Calculated properties

gaseous HfCl4(C2H4), name: tetrachloro(ethylene)hafnium
functional: G0W0@ωB97X-D3(BJ)//ωB97X-D3(BJ)
remark: not checked against measurements
vertical ionization energy from occupied level 1 (counted from the HOMO, degenerate levels as one): 11.1 eV
vertical ionization energy from occupied level 2 (counted from the HOMO, degenerate levels as one): 11.6 eV
vertical ionization energy from occupied level 3 (counted from the HOMO, degenerate levels as one): 11.9 eV
vertical ionization energy from occupied level 4 (counted from the HOMO, degenerate levels as one): 12.5 eV
vertical ionization energy from occupied level 5 (counted from the HOMO, degenerate levels as one): 12.8 eV
vertical ionization energy from occupied level 6 (counted from the HOMO, degenerate levels as one): 13.2 eV

Ti diffusion along the Σ11 (332)[1-10] symmetric tilt grain boundary in bcc Mo
functional: RPBE
remark: the same calculation in r2SCAN missed its lab check
E_seg relative to the most stable bulk Mo site (negative = bound): 0.09 eV

zinc-blende InP (space group F-43m), Mg on In's site next to Se on P's site, charge 0, atom: Se with 1 Mg at 2.63 Å and 3 In at 2.70 Å, part of the defect
functional: HSE06 ΔSCF on r2SCAN geometries
remark: such values missed their lab check, which had only other elements; one k-point can split like atoms by about 0.3 eV
ΔE_B(Se 3d) relative to Se_P (q = +1): -0.36 eV

vapor-phase Cr(CO)4(N2) splitting into neutral Cr(CO)3(N2) and CO fragments
functional: B2GP-PLYP-D3(BJ)//ωB97X-D3(BJ)
remark: not checked against measurements
dissociation energy at 0 K: 1.79 eV

wet-chemical Si-Ge bond oxidation in SiGe (SiH(GeH3)2-GeH3 cluster) by aqueous H2O2 containing HF, 3 extra explicit H2O, preassociated etchant at 1 mol/L, multistep oxidation
functional: B3LYP-D4/C-PCM
remark: this method missed its lab check; ωB97M-V's barriers for Ge and SiGe are far above those from measured etch rates
free energy difference at 25 °C between the two points that fix the ωB97M-V barrier (upper minus lower): 128.9 kJ mol⁻¹

Si vacancy close to the SiO2/strained Si0.75Ge0.25(110) interface (in-plane lattice constant of Si), Si0.75Ge0.25 side of interface 1, d = 8.7 Å, NN = 3 Ge + 1 Si
functional: HISS
remark: one site in one model; one charge is only metastable; the same calculation in HSE06 missed its lab check
-1/-2 trap level above the Si0.75Ge0.25 valence band edge: 1.19 eV
-2/-3 trap level above the Si0.75Ge0.25 valence band edge: 1.44 eV

gas-phase silylation Cu(acac)2 + SiH2Cl2 → Cu(SiHCl2)(acac) + Hacac, Hacac: acetylacetone (enol), acac: acetylacetonate
functional: ωB97M-V//ωB97X-D3(BJ)
remark: not checked against measurements
reaction enthalpy ΔH_r (298 K): 112.6 kJ mol⁻¹
free enthalpy of reaction Δ_rG at 100 °C and 1 bar: 97.4 kJ mol⁻¹
free enthalpy of reaction Δ_rG at 200 °C and 1 bar: 93.7 kJ mol⁻¹
free enthalpy of reaction Δ_rG at 300 °C and 1 bar: 90.1 kJ mol⁻¹
free enthalpy of reaction Δ_rG at 400 °C and 1 bar: 86.6 kJ mol⁻¹

β-Si3N4(0001) surface with 6.0 NH2 groups and 6.0 NH groups per nm², etch step (*N)2(*NH)Si(OCH3) + HF(g) + H2O(g) → (*N)2(*NH)SiF + CH3OH(g) + H2O(g) (HF replacing OCH3, with H2O as the proton's relay), simulation cell of 1.50 nm²
functional: RPBE//r2SCAN+rVV10
remark: not checked against measurements; a proton is already shared or passed in the adsorbed state
energy change on co-adsorbing the two unreacted molecules (negative means bound): -0.82 eV

fluorinated bixbyite In2O3(111), with 3.4 F per nm², reaction InI2* + F* + HI(g) → InI3* + HF(g) at a top In atom (originally bonded to 3 O and 3 F), 1.78 nm² cell
functional: RPBE//r2SCAN+rVV10
remark: not checked against measurements; a state may be metastable
reaction energy of the ligand's uptake: -0.03 eV

amorphous oxide of In and Ga in the atomic ratio 1:1, O atom (bonded to 2 In and 1 Ga; to 3 In and 1 Ga without the defect; 2.91 Å from the defect) at an O vacancy holding one H (charge -1; as H on metal; the missing O was bonded to 2 In and 1 Ga; nearest metals Ga at 1.9 Å, In at 2.3 Å, In at 2.5 Å, In at 3.6 Å and Ga at 3.7 Å)
functional: r2SCAN meta-GGA
remark: such values missed their lab check; a learned potential made the glass; it may ionize in a larger cell; metals trap two of the electrons, and in HSE06 such forms are almost never as stable as charge +1
¹⁷O QCC (C_Q): 3.53 MHz
asymmetry parameter of the nuclear quadrupole interaction: 0.80

diamond (carbon), O_C–V_C, charge +1, spin 1/2, about Cs symmetry, nucleus: O with 3 C at 1.54 Å, part of the defect, 2.75 Å from the atom with the most spin
functional: HSE06 hybrid DFT
remark: may be spin-contaminated
Fermi contact hyperfine coupling a_iso of ¹⁷O: -1.19 MHz
anisotropic ¹⁷O hyperfine coupling constant b (A∥ = a + 2b): -1.57 MHz
e²qQ/h for ¹⁷O: 12.6 MHz
nuclear quadrupole coupling asymmetry η: 0.00
spin density integrated over the atom's Voronoi cell: 0.009 electrons
p-projected spin magnetization within the atom's PAW sphere: 0.003 electrons

zinc blende AlN co-doped with 8.33% Li and 16.7% Ti on the cation sites, 0 GPa, Al36Ti8Li4N48 quasirandom supercell, single configuration
functional: HSE06 on r2SCAN+rVV10 geometries
remark: not checked against measurements
total energy relative to the wurtzite structure: 108.8 meV per formula unit